First-principles data

1. YMgNi (Cmcm): r2SCAN meta-GGA hyperbolic window width ΔE 0.00 eV, C* 2, L* value 84, a* (CIE 1976 L*a*b*) 1, b* (yellowness/blueness) 2, smallest eigenvalue of the plasma frequency tensor 3.85 eV
2. Mg6AuGa2 (P-6): r2SCAN meta-GGA hyperbolic window width ΔE 0.00 eV, C* 1, L* value 90, a* (CIE 1976 L*a*b*) 1, b* (yellowness/blueness) -1, smallest eigenvalue of the plasma frequency tensor 4.66 eV
3. Cd₃Sc₃CN (P3m1): r2SCAN+rVV10 hyperbolic window width ΔE 0.45 eV, C* 0.00, L* value 82, a* (CIE 1976 L*a*b*) 0.00, b* (yellowness/blueness) 0.00, smallest eigenvalue of the plasma frequency tensor 1.04 eV
4. In₄CdSb₄S (R3m): r2SCAN+rVV10 hyperbolic window width ΔE 0.00 eV, C* 5, L* value 70, a* (CIE 1976 L*a*b*) 1, b* (yellowness/blueness) 5, solar-weighted absorptance of a planar surface 63 %
5. AuBaSb (P6₃/mmc): r2SCAN meta-GGA hyperbolic window width ΔE 0.00 eV, C* 11, L* value 76, a* (CIE 1976 L*a*b*) -3, b* (yellowness/blueness) 10, solar-weighted absorptance of a planar surface 58 %
6. PbZr₂C MAX phase: r2SCAN meta-GGA hyperbolic window width ΔE 0.00 eV, C* 4, L* value 77, a* (CIE 1976 L*a*b*) -3, b* (yellowness/blueness) 3, smallest eigenvalue of the plasma frequency tensor 2.97 eV
7. MoNbB₄ (P6/mmm): r2SCAN meta-GGA hyperbolic window width ΔE 0.00 eV, C* 3, L* value 88, a* (CIE 1976 L*a*b*) 0.00, b* (yellowness/blueness) 3, solar-weighted absorptance of a planar surface 24 %
8. B2 AuZn (Pm-3m): r2SCAN meta-GGA hyperbolic window width ΔE 0.00 eV, C* 2, L* value 85, a* (CIE 1976 L*a*b*) 2, b* (yellowness/blueness) 0.00, smallest eigenvalue of the plasma frequency tensor 9.66 eV
9. ReHf (Pm-3m): r2SCAN meta-GGA hyperbolic window width ΔE 0.00 eV, C* 12, L* value 65, a* (CIE 1976 L*a*b*) 6, b* (yellowness/blueness) -10, smallest eigenvalue of the plasma frequency tensor 7.61 eV
10. As₃P (R3m): r2SCAN meta-GGA hyperbolic window width ΔE 0.00 eV, C* 3, L* value 70, a* (CIE 1976 L*a*b*) 0.00, b* (yellowness/blueness) -3, smallest eigenvalue of the plasma frequency tensor 1.87 eV
11. Hg₂SrLi (Fm-3m): r2SCAN meta-GGA hyperbolic window width ΔE 0.00 eV, C* 22, L* value 87, a* (CIE 1976 L*a*b*) 0.00, b* (yellowness/blueness) 22, smallest eigenvalue of the plasma frequency tensor 6.19 eV
12. PbSbTe₂ (R-3m): r2SCAN meta-GGA hyperbolic window width ΔE 0.15 eV, C* 1, L* value 90, a* (CIE 1976 L*a*b*) 0.00, b* (yellowness/blueness) -1, smallest eigenvalue of the plasma frequency tensor 5.03 eV